Relaxed structures from a DFT study of SiCl adsorbed on Ru/Si-terminated CsCl-type RuSi(110) precovered with 6.2 P per nm²

They can include metastable forms and reference structures, such as a clean host or a free molecule. Learned potentials proposed many of the starting structures, and made any amorphous part.

A slab (ClP6Ru32Si33), relaxed in rev-vdW-DF2 with the first 32 atoms held:
72
Lattice="10.1525 0 0 -3.3842 9.5719 0 0 0 22.5" pbc="T T F"
Ru 0.846 1.196 6
Si 3.384 1.196 6
Ru 5.922 1.196 6
Si 8.46 1.196 6
Si 0 3.59 6
Ru 2.538 3.59 6
Si 5.076 3.59 6
Ru 7.614 3.59 6
Ru -0.846 5.982 6
Si 1.692 5.982 6
Ru 4.23 5.982 6
Si 6.768 5.982 6
Si -1.692 8.375 6
Ru 0.846 8.375 6
Si 3.384 8.375 6
Ru 5.922 8.375 6
Si 0 0 8.072
Ru 2.538 0 8.072
Si 5.076 0 8.072
Ru 7.614 0 8.072
Ru -0.846 2.393 8.072
Si 1.692 2.393 8.072
Ru 4.23 2.393 8.072
Si 6.768 2.393 8.072
Si -1.692 4.786 8.072
Ru 0.846 4.786 8.072
Si 3.384 4.786 8.072
Ru 5.922 4.786 8.072
Ru -2.538 7.179 8.072
Si 0 7.179 8.072
Ru 2.538 7.179 8.072
Si 5.076 7.179 8.072
Si 3.358 1.211 10.147
Ru 5.915 1.198 10.13
Si 0.031 3.584 10.135
Ru 7.61 3.596 10.13
Ru -0.821 5.962 10.123
Si 6.746 6.002 10.147
Si 3.4 8.348 10.135
Ru 0.874 8.359 10.123
Ru 0.813 1.194 10.171
Si 8.457 1.199 10.182
Ru 2.539 3.592 10.155
Si 5.097 3.575 10.158
Si 1.67 5.998 10.165
Ru 4.228 5.981 10.155
Si -1.677 8.365 10.174
Ru 5.913 8.407 10.171
Si -1.686 4.777 12.118
Si 3.384 4.786 12.113
Si 1.702 9.569 12.118
Ru 2.63 0.085 12.152
Si 1.665 2.376 12.249
Si 6.732 2.418 12.186
Ru 7.565 7.064 12.152
Si -0.039 7.206 12.209
Si 5.083 7.21 12.249
Ru 7.527 0.014 12.267
Ru 4.239 2.411 12.272
Ru 9.264 2.471 12.267
Ru 0.845 4.793 12.275
Ru 5.908 4.771 12.272
Ru 2.531 7.178 12.275
Si -3.156 9.411 12.268
Si 9.003 0.813 13.905
P 4.027 0.69 14.07
P -0.702 4.125 14.108
P 4.396 4.071 14.082
P 2.381 5.496 14.075
P 7.46 5.545 14.07
P 2.646 8.859 14.108
Cl 9.291 0.61 15.922

A slab (ClP6Ru32Si33), relaxed in rev-vdW-DF2 with the first 32 atoms held:
72
Lattice="10.1525 0 0 -3.3842 9.5719 0 0 0 22.5" pbc="T T F"
Ru 0.846 1.196 6
Si 3.384 1.196 6
Ru 5.922 1.196 6
Si 8.46 1.196 6
Si 0 3.59 6
Ru 2.538 3.59 6
Si 5.076 3.59 6
Ru 7.614 3.59 6
Ru -0.846 5.982 6
Si 1.692 5.982 6
Ru 4.23 5.982 6
Si 6.768 5.982 6
Si -1.692 8.375 6
Ru 0.846 8.375 6
Si 3.384 8.375 6
Ru 5.922 8.375 6
Si 0 0 8.072
Ru 2.538 0 8.072
Si 5.076 0 8.072
Ru 7.614 0 8.072
Ru -0.846 2.393 8.072
Si 1.692 2.393 8.072
Ru 4.23 2.393 8.072
Si 6.768 2.393 8.072
Si -1.692 4.786 8.072
Ru 0.846 4.786 8.072
Si 3.384 4.786 8.072
Ru 5.922 4.786 8.072
Ru -2.538 7.179 8.072
Si 0 7.179 8.072
Ru 2.538 7.179 8.072
Si 5.076 7.179 8.072
Ru 0.842 1.191 10.084
Si 3.364 1.215 10.138
Ru 5.924 1.202 10.14
Si 0.024 3.576 10.138
Ru 2.543 3.597 10.14
Ru 7.6 3.607 10.13
Ru -0.841 5.986 10.14
Ru 4.219 5.966 10.149
Ru 0.868 8.367 10.13
Si 8.461 1.2 10.196
Si 5.108 3.57 10.157
Si 1.663 6.006 10.157
Si 6.76 6.013 10.183
Si -1.689 8.377 10.196
Si 3.416 8.377 10.183
Ru 5.924 8.377 10.197
Si 5.098 0.002 12.096
Ru 2.597 0.11 12.141
Ru -0.762 2.485 12.141
Si -1.698 4.807 12.096
Si 3.37 4.766 12.114
Si 0.141 0.199 12.188
Si 6.83 2.342 12.237
Si 4.964 7.02 12.234
Si -0.069 7.22 12.237
Si 1.717 2.427 12.259
Ru 4.247 2.409 12.262
Ru 5.938 4.743 12.267
Ru 0.856 4.808 12.262
Ru 7.584 7.138 12.263
Ru 2.493 7.179 12.267
Ru 4.202 9.53 12.263
Si 5.96 8.428 13.787
P 4.043 0.7 14.046
P -0.687 4.045 14.046
P 4.399 4.067 14.072
P 2.368 5.503 14.072
P 7.494 5.466 14.078
P 2.655 8.888 14.078
Cl 6.049 8.555 15.837

A slab (ClP6Ru32Si33), relaxed in rev-vdW-DF2 with the first 32 atoms held:
72
Lattice="10.1525 0 0 -3.3842 9.5719 0 0 0 22.5" pbc="T T F"
Ru 0.846 1.196 6
Si 3.384 1.196 6
Ru 5.922 1.196 6
Si 8.46 1.196 6
Si 0 3.59 6
Ru 2.538 3.59 6
Si 5.076 3.59 6
Ru 7.614 3.59 6
Ru -0.846 5.982 6
Si 1.692 5.982 6
Ru 4.23 5.982 6
Si 6.768 5.982 6
Si -1.692 8.375 6
Ru 0.846 8.375 6
Si 3.384 8.375 6
Ru 5.922 8.375 6
Si 0 0 8.072
Ru 2.538 0 8.072
Si 5.076 0 8.072
Ru 7.614 0 8.072
Ru -0.846 2.393 8.072
Si 1.692 2.393 8.072
Ru 4.23 2.393 8.072
Si 6.768 2.393 8.072
Si -1.692 4.786 8.072
Ru 0.846 4.786 8.072
Si 3.384 4.786 8.072
Ru 5.922 4.786 8.072
Ru -2.538 7.179 8.072
Si 0 7.179 8.072
Ru 2.538 7.179 8.072
Si 5.076 7.179 8.072
Ru 0.839 1.185 10.113
Si 3.344 1.202 10.148
Si 0.017 3.566 10.14
Ru 2.53 3.602 10.13
Si 5.078 3.588 10.147
Ru -0.838 5.963 10.117
Si 1.665 6.001 10.136
Ru 4.216 5.986 10.13
Si 6.75 6.019 10.148
Ru 0.867 8.374 10.117
Si 3.412 8.367 10.14
Ru 5.931 8.386 10.113
Ru 5.934 1.21 10.208
Si 8.472 1.188 10.242
Ru 7.606 3.574 10.208
Si -1.697 8.379 10.176
Si -1.677 4.78 12.098
Si 3.355 4.807 12.092
Si 1.703 9.56 12.098
Ru 2.589 0.067 12.167
Ru 0.84 4.808 12.231
Ru 7.568 7.109 12.167
Si -0.044 7.21 12.213
Ru 2.517 7.177 12.231
Ru -0.661 2.315 12.282
Si 1.705 2.393 12.262
Ru 4.156 2.449 12.257
Si 6.57 2.534 12.328
Ru 5.844 4.837 12.257
Si 5.08 7.167 12.262
Ru 4.367 9.423 12.282
Si -3.274 9.495 12.27
Si 7.917 1.581 13.904
P 4.07 0.701 14.046
P 7.463 5.5 14.046
P -0.651 4.097 14.059
P 4.356 4.099 14.083
P 2.354 5.515 14.058
P 2.689 8.82 14.059
Cl 7.719 1.722 15.95
